DFT results

formula  symmetry  system  method  remark  result
triclinic SnZn15Si8O32  P1, no. 1  -  DD-r²SCANH with spin-orbit coupling  -  calculated energy band gap 3.9 eV
tetragonal Al8Cr4Ho  I4/mmm, no. 139  -  DFT-r2SCAN  -  D_calc 4.66 g/cm³; energy above the convex hull of competing phases -1 meV/atom; electronic density of states at the Fermi level N(E_F) 0.28 per eV per atom
trigonal Al3Sc9O2  P-3m1, no. 164  -  DFT-r2SCAN  -  crystal elongation from the Wulff construction 1.01; flatness of the minimum-surface-energy crystal shape 1; relative area of the most exposed facet family in the Wulff construction 38 %; ⟨γ⟩_Wulff 1.34 J m⁻²; formation energy at a particle size of 5 nm -0.988 eV atom⁻¹; ECS sphericity 0.94
rhombohedral FeLaO3  -  -  DFT-HSE06  -  calculated energy band gap 3.7 eV
monoclinic V5C2(201) surface  C2/m, no. 12  -  DFT-r2SCAN  -  surface energy per unit area 3.0 J m⁻²
orthorhombic Sn2AgSe3  Immm, no. 71  -  r²SCAN+rVV10  -  magnetization M 0.0 μB/atom
tetragonal ScNiBa2PO3  P4/nmm, no. 129  -  DFT-r2SCAN  -  magnetization M 0.0 μB/atom
orthorhombic VNiLiO4  Imma, no. 74  -  r²SCAN+U  -  bulk elastic modulus 139 GPa
trigonal NiMoP8  P-31c, no. 163  -  DFT-r2SCAN  -  D_calc 4.53 g/cm³; energy above the convex hull of competing phases 17 meV/atom; cohesive energy E_c 4.05 eV atom⁻¹; electronic density of states at the Fermi level N(E_F) 0.14 per eV per atom
TmAgPb  P-62m  (21-31) surface  DFT-r2SCAN  -  surface energy per unit area 1.0 J m⁻²
D022 NbAl3  I4/mmm  -  DFT-r2SCAN  -  magnetization M 0.0 μB/atom
orthorhombic Sn2Pd2Sc  Pmmn, no. 59  -  r²SCAN+rVV10  -  bulk elastic modulus 112 GPa
cubic Al2Ta3C  P4132, no. 213  -  DFT-PBEsol  -  atomic volume 14 Å³/atom
SrSmAlO4  Cmcm  (010) surface  DFT-r2SCAN  4f levels left out  VBM depth below vacuum 4.3 eV
rhombohedral Sn2PdNa6  R-3m, no. 166  -  DFT (LDA)  -  E_f -0.2 eV atom⁻¹
3R-AlCuO2  -  -  B3LYP  -  calculated energy band gap 3.8 eV
monoclinic VAlO4  C2/m, no. 12  -  r²SCAN+U  -  bulk elastic modulus 177 GPa
orthorhombic Ba2SiO4  Pnma, no. 62  -  DFT-r2SCAN  -  G-modulus 25 GPa; Young's modulus E 67 GPa
RbRuS2  C2/c  (010) surface  DFT-r2SCAN  -  surface energy per unit area 0.1 J m⁻²
trigonal IrSrTeO6  P312, no. 149  neutral O-site vacancy, O-rich  DFT-r2SCAN  -  formation energy 3.0 eV
Cd2Ta2O7  Fd-3m  -  r²SCAN+rVV10  -  bulk elastic modulus 178 GPa
trigonal Nb6Mg3O11  P-3m1, no. 164  -  G0W0@r²SCAN (with r²SCAN's spin-orbit coupling added)  -  calculated E_g^dir (G0W0+SOC) 1.65 eV; smallest vertical gap minus band gap by single-shot GW including spin-orbit effects 0.48 eV
γ-Zn8Ag5  -  -  DFT-PBEsol  -  D_calc 8.99 g/cm³; energy above the convex hull of competing phases -4 meV/atom; electronic density of states at the Fermi level N(E_F) 0.15 per eV per atom
hexagonal V3N2  P63/mmc, no. 194  -  DFT-r2SCAN  the magnetic order is undecided  magnetization M 0.0 μB/atom
orthorhombic RuK2O4  Pnma, no. 62  -  DFT-r2SCAN  -  atomic volume 18 Å³/atom
orthorhombic BiSn3Pr2  Amm2, no. 38  -  DFT-r2SCAN  -  bulk elastic modulus 57 GPa
triclinic W2CuLaO8  P-1, no. 2  -  DFT-r2SCAN  -  E_f -2.5 eV atom⁻¹
hexagonal Zr32Ga8BN24  P-6m2, no. 187  spin polarisation off  DFT-r2SCAN  -  D_calc 6.99 g/cm³; cohesive energy E_c 6.57 eV atom⁻¹; electronic density of states at the Fermi level N(E_F) 0.238 per eV per atom
tetragonal Ga3Fe2Mn(110) surface  P4/mmm, no. 123  -  DFT-r2SCAN  -  surface energy per unit area 1.4 J m⁻²
monoclinic Ba2GeSb2  P21/c, no. 14  -  DFT-r2SCAN  -  electronic contribution to the dielectric constant from r2SCAN 11.64
cubic PdSrSi  P213, no. 198  -  RPBE  +1.42 eV on another face  RPBE adsorption energy difference E_ads(H) − E_ads(S) 1.78 eV
C2N2SeS2  Pnma  -  r²SCAN+rVV10  -  calculated energy band gap 2.3 eV